Calculated properties

formula & space group & case & method & result \\
\hline
LiEuH3 & Pm-3m & Cu substituting for Li, 1 in 7 & HSE03 & near-Fermi-level density of states (DOS, window half-width ≈ 0.4 eV) 0.005 states/eV per atom; net spin magnetisation per cell 49 μB; largest local spin magnetic moment μ$_{spin}$ 6.865 μB \\
Ti6IrPd & Pm-3 & - & DFT-PBEsol & near-Fermi-level density of states (DOS, window half-width ≈ 0.4 eV) 1.334 states/eV per atom \\
CoAu$_2$Cu$_3$Sn$_6$ & P3m1 & - & r2SCAN+rVV10 & near-Fermi-level density of states (DOS, window half-width ≈ 0.4 eV) 0.411 states/eV per atom \\
CaRhGe$_3$ & I4mm & - & DFT-HSE06 & near-Fermi-level density of states (DOS, window half-width ≈ 0.4 eV) 0.308 states/eV per atom \\
antifluorite K$_2$IrBr$_6$ & - & neutral bromine monovacancy (VBr), 36 atoms per supercell & DFT-PBEsol & near-Fermi-level density of states (DOS, window half-width ≈ 0.4 eV) 0.678 states/eV per atom \\
CaRh$_2$GaSi & I4mm & indium incorporated on the gallium sublattice (InGa), 1/5 substitution & r2SCAN+D3(BJ) & near-Fermi-level density of states (DOS, window half-width ≈ 0.4 eV) 0.379 states/eV per atom \\
NbCr$_2$Se$_6$ & C2/m & - & OFR2 & near-Fermi-level density of states (DOS, window half-width ≈ 0.4 eV) 0.430 states/eV per atom; spin polarisation of the electronic states near the Fermi level 47.14 %; largest local spin magnetic moment μ$_{spin}$ 2.778 μB \\
Ir2CoAl3 & P4/mmm & neutral Co-on-Ir antisite, 24-atom cell & BLYP & near-Fermi-level density of states (DOS, window half-width ≈ 0.4 eV) 0.320 states/eV per atom; spin polarisation of the electronic states near the Fermi level 9.39 %; net spin magnetisation per cell 1.212 μB; largest local spin magnetic moment μ$_{spin}$ 0.346 μB \\
LiSr3IrO6 & R-3c & - & DFT (LDA) & near-Fermi-level density of states (DOS, window half-width ≈ 0.4 eV) 0.446 states/eV per atom; spin polarisation of the electronic states near the Fermi level -32.22 %; largest local spin magnetic moment μ$_{spin}$ 0.994 μB \\
rock-salt RuH & - & titanium incorporated on the ruthenium sublattice (TiRu), 1/16 substitution & DFT-PBEsol & near-Fermi-level density of states (DOS, window half-width ≈ 0.4 eV) 0.568 states/eV per atom \\
CrGeO4 & I41md & neutral Ge-on-Cr antisite, 36-atom cell & DFT-HSE06 & near-Fermi-level density of states (DOS, window half-width ≈ 0.4 eV) 0.001 states/eV per atom; net spin magnetisation per cell 10 μB; largest local spin magnetic moment μ$_{spin}$ 1.880 μB \\
Hf$_2$Ti$_4$In$_3$ & C2/m & - & MS-B86bl & near-Fermi-level density of states (DOS, window half-width ≈ 0.4 eV) 0.941 states/eV per atom \\
MgAu$_6$Zn$_5$ & Immm & - & r2SCAN+SOC & near-Fermi-level density of states (DOS, window half-width ≈ 0.4 eV) 0.225 states/eV per atom \\
La$_2$BiO$_2$ & I4/mmm & iron incorporated on the bismuth sublattice (FeBi), x_Fe = 20% & r2SCAN+rVV10 & near-Fermi-level density of states (DOS, window half-width ≈ 0.4 eV) 0.182 states/eV per atom; spin polarisation of the electronic states near the Fermi level -12.74 %; net spin magnetisation per cell 2.227 μB; largest local spin magnetic moment μ$_{spin}$ 3.163 μB \\
Co2Ga3 & P-3m1 & - & DFT-HSE06 & near-Fermi-level density of states (DOS, window half-width ≈ 0.4 eV) 0.542 states/eV per atom \\
ordered Hf$_{0.6}$Zr$_{0.4}$Se$_{1.2}$Te$_{0.8}$ & P3m1 & tantalum incorporated on the zirconium sublattice (TaZr) (site 1 of 2), 1/6 substitution & TASK & near-Fermi-level density of states (DOS, window half-width ≈ 0.4 eV) 0.213 states/eV per atom \\
Ti$_3$ZnO & Cmcm & neutral oxygen monovacancy (VO), 30 atoms per supercell & DFT-PBEsol & near-Fermi-level density of states (DOS, window half-width ≈ 0.4 eV) 0.841 states/eV per atom \\
W$_3$VS$_7$Te & P1 & antimony incorporated on the tungsten sublattice (Sb$_{W}$) (next to 6 S), 1/6 substitution & BEEF-vdW & near-Fermi-level density of states (DOS, window half-width ≈ 0.4 eV) 0.296 states/eV per atom \\
La$_4$GePTe$_2$ & P2/m & - & SG4 & near-Fermi-level density of states (DOS, window half-width ≈ 0.4 eV) 0.345 states/eV per atom \\
Co$_2$WGe$_2$ & Fmmm & - & DFT (LDA) & near-Fermi-level density of states (DOS, window half-width ≈ 0.4 eV) 0.844 states/eV per atom \\
Sr$_2$MgIn$_7$ & P$\bar{4}$m2 & neutral strontium interstitial (Sr$_{i}$), 40 atoms per supercell & HISS & near-Fermi-level density of states (DOS, window half-width ≈ 0.4 eV) 0.256 states/eV per atom \\
Ti$_2$MoCu & P4/mmm & magnesium incorporated on the titanium sublattice (MgTi), 1/16 substitution & DFT-PBEsol & near-Fermi-level density of states (DOS, window half-width ≈ 0.4 eV) 0.936 states/eV per atom \\
Ti$_2$PtSi$_2$ & P4/mbm & neutral boron interstitial defect (B$_{i}$), 30 atoms per supercell & DFT-r2SCAN & near-Fermi-level density of states (DOS, window half-width ≈ 0.4 eV) 0.494 states/eV per atom \\
YRuAl$_{11}$ & P$\bar{1}$ & neutral aluminum monovacancy (VAl) (next to 12 Al, 1 Ru and 1 Y), 26 atoms per supercell & HSEsol+SOC & near-Fermi-level density of states (DOS, window half-width ≈ 0.4 eV) 0.328 states/eV per atom \\